Formula; System; Theory; Remark; Pseudocubic short-axis length [Å]; Pseudocubic lattice parameter bpc, with apc ≤ bpc ≤ cpc [Å]; Largest pseudocubic lattice parameter [Å]
Mg-W co-doped m-ZrO2 (P21/c), 3.12 cat% Mg and 3.12 cat% W; σ = 0, single SQS configuration, Zr30MgWO64; PBEsol; not checked against measurements; 5.119; 5.198; 5.288
tetragonal (P42/nmc) ZrO2 with Ba on 6.25% of the cation sites and compensating vacancies on 3.12% of the O sites; stress-free, one quasi-random Zr30Ba2O62 cell; r²SCAN; "not checked against measurements; the tetragonal cell is distorted, and is tetragonal only on average"; 5.137; 5.154; 5.250
tetragonal P42/nmc phase of HfO2 with Y (6.25% of cation sites) and Gd (6.25% of cation sites), charge-balanced by vacancies on 3.12% of the O sublattice; σ = 0, single SQS configuration, Hf28Y2Gd2O62; PBEsol; "not checked against measurements; the tetragonal cell is distorted, and is tetragonal only on average"; 5.103; 5.106; 5.128
tetragonal P42/nmc ZrO2 with Ge substituting 6.25% of the cations; -1% biaxial strain relative to the polar phase's (001) plane, lowest-energy orientation for this phase, one Zr30Ge2O64 SQS cell; LDA; not checked against measurements; 4.948; 5.040; 5.176
La-Ta co-doped m-ZrO2 (P21/c), 6.25 cat% La and 6.25 cat% Ta; -2% biaxial strain relative to the polar phase's (001) plane, lowest-energy orientation for this phase, one Zr28La2Ta2O64 SQS cell; PBEsol; not checked against measurements; 4.984; 5.171; 5.425
Sb-doped monoclinic ZrO2 (P21/c) with Sb on 12.5% of cation sites and charge-compensating vacancies on 3.12% of O sites; σ = 0, single SQS configuration, Zr28Sb4O62; LDA; not checked against measurements; 5.125; 5.165; 5.328
antipolar Pbca ZrO2 co-doped with 6.25% Gd and 6.25% Sc on the cation sublattice and charge-compensated by 3.12% vacancies on the O sublattice; σ = 0, single SQS configuration, Zr28Gd2Sc2O62; r2SCAN+rVV10; not checked against measurements; 5.076; 5.117; 5.247
Hf0.5Zr0.5O2 in space group Pca2₁ (No. 29); 0% biaxial strain relative to the polar phase's (111) plane, lowest-energy orientation for this phase, one Hf16Zr16O64 SQS cell; PBEsol; not checked against measurements; 5.035; 5.056; 5.241